DFT results

compound; space group; method; result
Y2Ga3Al3; Pmmm; DFT (r2SCAN); "nearest-neighbour Al–Al distance 2.96 Å; nearest-neighbour Ga–Al distance 2.97 Å; nearest-neighbour Y–Ga distance 2.97 Å"
Ta2Ru5P; Pbam; DFT (r2SCAN); "nearest-neighbour Ru–P distance 2.45 Å; nearest-neighbour Ta–Ru distance 2.64 Å"
Nb6VIn; Pm-3; DFT (r2SCAN); "nearest-neighbour Nb–Nb distance 2.52 Å; nearest-neighbour Nb–V distance 2.91 Å; nearest-neighbour Nb–In distance 2.95 Å"
Sc2PBrCl; P3m1; r²SCAN+rVV10; "nearest-neighbour Sc–P distance 2.58 Å; nearest-neighbour Sc–Cl distance 2.64 Å; nearest-neighbour Sc–Br distance 2.76 Å"